CuMo$_{2}$Al$_{3}$ in P4/mmm, cell parameters taken from Ti$_{3}$Mo$_{2}$Cu by DFT (r2SCAN) -> mean NN distance 2.694 Å, average of the 14 shortest interatomic distances from the Al site 2.891 Å